Computed values

At the HISS level, an O vacancy near the interface of HfO2/SiO2 on Si(001) (model 2) (2.8 Å into the amorphous SiO2 from interface 3, the second interface of SiO2 with HfO2, at a site bonded to 2 Si) (remark: one site in one model; one charge is only metastable; the carrier is trapped on other atoms nearby; its rebonding leaves an atom further out short of a bond; the defect moves or rebonds away from this site; not converged with the cell's size; the same calculation in HSE06 missed its lab check) shows a (+1/0) charge transition level above the Si VBM of -1.77 eV.
At the DFT-r2SCAN level, interstitial O near the interface of Hf0.5Zr0.5O2/SiO2 on Si(001) (0.6 Å into the Si from interface 1, the upper (001) face of Si against SiO2, bonded to 2 Si at charge 0, bonded to 2 Si at charge -2) (remark: one site in one model; one charge is only metastable; its rebonding leaves an atom further out short of a bond; the defect moves or rebonds away from this site; not converged with the cell's size; its depth differs with its charge; the same calculation in HSE06 missed its lab check) shows a (0/-1) charge transition level above the Si VBM of 1.28 eV and a (0/-2) charge transition level above the Si VBM of 0.98 eV.
At the TASK level, a regular Si-Si bond with added Cl near the interface of Si4O5N2 on Si(001) (1.0 Å into the Si from interface 1) (remark: one site in one model; the passivant doesn't stay bonded at the defect; the same calculation in HSE06 missed its lab check) shows a (+1/-1) charge transition level above the Si VBM of 0.18 eV.
At the HISS level, an N vacancy with added H near the Si2N2O/Si(001) interface (0.2 Å into the Si from interface 1) (remark: one site in one model; one charge is only metastable; the defect moves or rebonds away from this site; includes a wider rearrangement of the stack; the same calculation in HSE06 missed its lab check) shows a (+1/0) charge transition level above the Si VBM of -0.29 eV.
At the TASK level, a Si vacancy plus 3 H atoms near the interface of Si3N4 on an Si(001) substrate (1.2 Å into the Si from interface 1) (remark: one site in one model; one charge is only metastable; a nearby site is lower; a lower state of another sort isn't counted; includes a wider rearrangement of the stack; its depth differs with its charge; the same calculation in HSE06 missed its lab check) shows a (+1/0) charge transition level above the Si VBM of -0.36 eV.
At the DFT-r2SCAN level, interstitial Si near the interface of SiO2 on Si(001) (model 3) (5.4 Å into the Si from interface 1, bonded to 4 Si at charge +2, bonded to 4 Si at charge -1) (remark: one site in one model; a metastable level in HSE06; the defect moves or rebonds away from this site; its depth differs with its charge; the same calculation in HSE06 missed its lab check) shows a (+1/0) charge transition level above the Si VBM of 0.35 eV.
At the HISS level, an O vacancy with 2 N in place of 2 O beside it near the interface of Al2O3 on Si(001) (0.2 Å into the amorphous Al2O3 from interface 1, the upper (001) face of Si against Al2O3) (remark: one site in one model; a metastable level in HSE06; its rebonding leaves an atom further out short of a bond; its depth differs with its charge; the same calculation in HSE06 missed its lab check) shows a (+1/0) charge transition level above the Si VBM of 0.71 eV and a (0/-1) charge transition level above the Si VBM of 0.58 eV.
According to DFT-r2SCAN, interstitial H near the interfaces of ZrO2 over SiO2 on Si(001) (2.4 Å into the amorphous ZrO2 from interface 2, the first interface of SiO2 with ZrO2, bonded to 1 O at charge +1, bonded to 2 Zr at charge -1) (remark: one site in one model; one charge is only metastable; the H stays a proton, with its electrons on the stack's own atoms; not converged with the cell's size; the same calculation in HSE06 missed its lab check) has a (+1/0) charge transition level above the Si VBM of 0.96 eV.